Q: What does PBE+U give for CsTi<sub>3</sub>VO<sub>9</sub> (Pmn2<sub>1</sub>, No. 31)?
A: The computed lowest unoccupied minus highest occupied band energy on the Brillouin-zone sampling grid (can exceed the band gap, 0 if smaller than 0.1 eV) is 1.61 eV.

Q: What does PBE+U give for Ca3Ru2NiO9 (Cmcm)?
A: The computed lowest unoccupied minus highest occupied band energy on the Brillouin-zone sampling grid (can exceed the band gap, 0 if smaller than 0.1 eV) is 0.43 eV.

Task: estimate the GGA-PBE result for Nb<sub>2</sub>Ni<sub>3</sub>Ga (P6<sub>3</sub>/mmc, No. 194).
Answer: computed lowest unoccupied minus highest occupied band energy on the Brillouin-zone sampling grid (can exceed the band gap, 0 if smaller than 0.1 eV) 0.00 eV

Q: What does GGA-PBE give for LaCo<sub>5</sub>Ga (P6<sub>3</sub>/mmc, No. 194)?
A: The computed lowest unoccupied minus highest occupied band energy on the Brillouin-zone sampling grid (can exceed the band gap, 0 if smaller than 0.1 eV) is 0.00 eV.